DFT results

compound & symmetry & case & theory & remark & result \\
\hline
Mg2Zn3SSe4 & R3m & +0.8% biaxial strain in the (10-10) plane & r2SCAN & without LO-TO splitting & highest optical phonon frequency at Γ 334 1/cm \\
InAl3P4 & Pm & - & GLLB-SC & - & directional harmonic mean hole mass ⟨1/m$_h$*⟩⁻¹ 0.452 m_0 \\
monoclinic NaLi$_3$Be$_2$Te$_3$S & Cm & - & PET-MAD-S 1.6 (machine-learned potential) & - & average volume per atom 21 Å³ per atom \\
monoclinic Zr$_2$SSe$_2$Te & Cm & [010] axis strained uniaxially by -1% & r2SCAN+D3(BJ) & without LO-TO splitting & highest optical phonon frequency at Γ 303 1/cm \\
Ni3S2 & R32 & - & r2SCAN & - & ρ$_{0λ}$ along c 17.67 10⁻¹⁶ Ω m² \\
rhombohedral InGa$_5$AlSb$_7$ & R3m & - & HSE06 & - & average volume per atom 30 Å³ per atom \\
rhombohedral HgZn$_4$SSe$_4$ & R3m & - & PBEsol & doubtful: the gap is so narrow that the bands may be inverted & conduction-band effective mass 0.05 m_0 \\
tetragonal AlO & I4/mmm & - & LDA & - & max. Γ phonon freq. (computed cell) 727.4 1/cm \\
orthorhombic TiCuAl & Imma & - & r2SCAN & - & average volume per atom 14 Å³ per atom \\
cubic VPt & Pm$\bar{3}$m & - & BLYP & - & density of electronic states g(E) within roughly 0.2 eV on either side of the Fermi level 1.738 states/eV per atom; maximum site-projected spin moment 1.832 μB \\
rhombohedral CdZn$_2$In$_2$O$_6$ & R3m & - & MACE-MPA-0 (machine-learned potential) & without LO-TO splitting & highest optical phonon frequency at Γ 624 1/cm \\
orthorhombic LaYO$_2$BrI & Imm2 & - & r2SCAN+D3(BJ) & - & average volume per atom 23 Å³ per atom \\
orthorhombic IrB & Pnma & - & LDA & - & average volume per atom 11 Å³ per atom \\
tetragonal Cd$_3$Cu & P4/mmm & - & PET-OMAD-S (machine-learned potential) & without LO-TO splitting & highest optical phonon frequency at Γ 164 1/cm \\
cubic ScIrSn & F$\bar{4}$3m & - & PBEsol & without LO-TO splitting & highest optical phonon frequency at Γ 219 1/cm \\
Y3Cu2PdIn3 & P-62m & - & PET-MAD-S 1.6 (machine-learned potential) & doubtful: it relaxed to a cell whose proportions differ from the given one's by over 8% & elastic stiffness constant C$_{44}$ 57.19 GPa; max. Γ phonon freq. (computed cell) 169.8 1/cm; mixing energy relative to YCuIn and YPdIn in the P$\bar{6}$2m structure 10.71 meV/atom; Poisson's ratio (Voigt–Reuss–Hill average) 0.308; v$_L$ (polycrystal) 4.040 km s⁻¹; speed of sound (shear waves, polycrystal) 2.126 km s⁻¹ \\